Simulation summary

r2SCAN run on MnFePdNi (space group #156) finished: average DOS within approximately ±0.2 eV of the Fermi level = 0.544 states/eV per atom, mean Fermi speed = 4.444 10⁵ m/s, spin polarization around the Fermi energy = -45.53 %, maximum atom-resolved spin moment = 3.648 Bohr magnetons
r2SCAN run on Mg9Zr3Zn2Cu22 (space group #157), intermediate pair finished: average DOS within approximately ±0.4 eV of the Fermi level = 0.388 states/eV per atom, pair binding energy (negative = bound) = 0.043 eV
MACE-MPA-0 (machine-learned potential) run on Mg3Sc4Ru (space group #123), neutral interstitial Ar atom, 32-atom supercell, referenced to the pure elements finished: defect formation enthalpy ΔHf = -0.44 eV
r2SCAN run on ScAgTiS4 (space group #74), Ga incorporated on the Ti sublattice, 1 out of 4 finished: unit-cell edge length a = 7.322 Å, unit cell dimension b = 7.536 Å, lattice constant c = 10.49 Å, average distance from the impurity site to the 6 nearest atoms = 2.483 Å, relative change in volume per atom = 0.096 %
r2SCAN run on Ag3Te (space group #221), neutral Te vacancy, 32-atom simulation cell finished: average DOS within approximately ±0.4 eV of the Fermi level = 0.238 states/eV per atom
LDA run on HfFeGe (space group #139), (100) surface plane, film 7.5 angstroms in thickness (remark: doubtful: it includes the strain energy of another functional's geometry) finished: surface energy = 2.38 J m⁻²
r2SCAN run on Ca2Pt4CuSi3 (space group #115), neutral Cu-on-Si antisite defect (4-fold site), 30-atom supercell, referenced to the pure elements finished: defect formation enthalpy ΔHf = 0.98 eV
MS1 run on AgAlO2 (space group #33), Ca incorporated on the Ag sublattice, 1 out of 8 (remark: doubtful: it includes the strain energy of another functional's geometry) finished: substitution energy E_sub = -4.74 eV
HSE06 run on WCrO4 (space group #65), Bi incorporated on the W sublattice, 1 out of 4 (remark: not the ground state) finished: average DOS within approximately ±0.4 eV of the Fermi level = 0.002 states/eV per atom, total magnetization of the cell = 13 Bohr magnetons, maximum atom-resolved spin moment = 2.599 Bohr magnetons
r2SCAN run on Rh7In3 (space group #12) finished: unit-cell edge length a = 14.21 Å, unit cell dimension b = 4.051 Å, lattice constant c = 5.544 Å, density = 11.46 g/cm3, mean nearest-neighbor separation = 2.702 Å, cell angle beta (conventional cell) = 104.9 deg
r2SCAN+rVV10 run on Cu2MoBr6 (space group #148) finished: average DOS within approximately ±0.2 eV of the Fermi level = 0.564 states/eV per atom, spin polarization around the Fermi energy = 98.64 %, maximum atom-resolved spin moment = 1.986 Bohr magnetons
HSE06 run on MgPtTe (space group #216), neutral Mg-on-Pt antisite defect, 24-atom supercell, referenced to the pure elements (remark: doubtful: it includes the strain energy of another functional's geometry) finished: defect formation enthalpy ΔHf = 2.92 eV
MS1 run on Ti2ZnAl (space group P4/mmm), (110) surface, 3.9 Å film finished: work function = 3.77 eV
PET-OMat-S (machine-learned potential) run on rock-salt ScSe (space group Fm-3m), Bi substituting for Sc, 1 in 16 finished: substitution energy E_sub = 4.74 eV
HSE06 run on Nb2Cr3Fe (space group R-3m), W substituting for Nb, 1 in 8 (remark: doubtful: it includes the strain energy of another functional's geometry) finished: substitution energy E_sub = 0.52 eV
PET-OMat-S (machine-learned potential) run on Gd2CuO4 (space group Cmce), neutral Gd-on-Cu antisite, 28-atom cell, from the pure elements finished: defect formation enthalpy ΔHf = -4.26 eV